vdW-DF3-opt2 gives Ti2NbSn [Cmcm] a density of states within about 0.2 eV of the Fermi level of 0.936 states/eV per atom.
SG4 gives the (001) surface of Nb10Mo [C2/m] (6.2 Å film) a density of states within about 0.2 eV of the Fermi level of 1.148 states/eV per atom.
HISS gives the nickel vanadium selenide NiV2Se4 [C2/m] a density of states within about 0.2 eV of the Fermi level of 0.239 states/eV per atom.
LDA predicts that stannite copper iron tin sulphide(100) surface (13.5 Å film) (remark: not the ground state) has a density of states within about 0.2 eV of the Fermi level of 0.563 states/eV per atom, a spin polarisation near the Fermi level of -16.40 % and a largest spin moment on one atom of 2.917 μB.
HISS gives LaScCu4 [P6/mmm] a density of states within about 0.2 eV of the Fermi level of 0.541 states/eV per atom.
optB88-vdW predicts that the (11-20) surface of HfCu2 [P6/mmm] (6.3 Å film) has a density of states within about 0.2 eV of the Fermi level of 1.044 states/eV per atom.
r2SCAN+rVV10 predicts that a (11-20)-oriented surface of CoPt intermetallic [R3m] (6.7 Å film) has a density of states within about 0.2 eV of the Fermi level of 0.873 states/eV per atom, a spin polarisation near the Fermi level of -42.26 % and a largest spin moment on one atom of 2.245 μB.
HSE06 predicts that a film, in (110) orientation, of Y2ZnIn intermetallic (about 10 Å thick) has a density of states within about 0.2 eV of the Fermi level of 0.701 states/eV per atom.